Compound & Symmetry & Theory & Remark & net magnetic moment μ [μ_B/atom] \\
\hline
ZnBeS2 & Cm & DFT-r2SCAN & - & 0.00 \\
Au2Pt & Cmcm, #63 & r2SCAN+rVV10 & - & 0.00 \\
Mg2O5Sc2 & C2/c, #15 & DFT-r2SCAN & - & 0.00 \\
ordered Mg0.5Cd0.5S & P41212, #92 & r2SCAN+rVV10 & - & 0.00 \\
BiNaS2Y2 & P-3m1, #164 & DFT-r2SCAN & - & 0.00 \\
PtTa & Pmma, #51 & DFT-r2SCAN & the magnetic order is undecided & 0.00 \\
La2ORe2 & Fd-3m, #227 & DFT-r2SCAN & - & 0.00 \\
Si2ThZn & P-3m1, #164 & DFT-r2SCAN & - & 0.00 \\
K2ZrTe3 & C2/m & r2SCAN+rVV10 & - & 0.00 \\
GdLu7Mo12O48 & P1, #1 & DFT-r2SCAN & the magnetic order is undecided & 0.10 \\
B12HLa2 & P4/mmm, #123 & DFT-r2SCAN & - & 0.00 \\
HfTiNb2C4 & P2/m & DFT-r2SCAN & - & 0.00 \\
Mn4Po3Se & I-42m, #121 & DFT-r2SCAN & - & 0.00 \\
B2Pd9 & P-31m, #162 & DFT-r2SCAN & - & 0.00 \\
Ga2O4Sr & I-4, #82 & DFT-r2SCAN & - & 0.00 \\
O64PoSr16Te15 & P2, #3 & DFT-r2SCAN & - & 0.00 \\
As3KO6 & P21, #4 & HSEsol & - & 0.00 \\
Ag7Bi8Br48Cs16Ir & I4/m, #87 & HSEsol & - & 0.00 \\
Nb5S12Sn & Pmma, #51 & r2SCAN+rVV10 & - & 0.00 \\
ordered Sc0.5Al0.5N & P3m1, #156 & DFT-r2SCAN & - & 0.00 \\
ordered HfGe0.4Si0.6O4 & I41/amd, #141 & DFT-r2SCAN & - & 0.00 \\
B2LaO6Y & Pmn21, #31 & DFT-r2SCAN & - & 0.00 \\
ZrVC2 & R-3m & DFT-r2SCAN & - & 0.00 \\
GaIn2Rh & P42/mnm, #136 & r2SCAN+rVV10 & - & 0.00 \\